DFT results

TaMnFe (Amm2, #38), -2% [100] uniaxial strain
functional: PET-OMat-S (machine-learned potential)
average volume per atom: 12.8 A^3/atom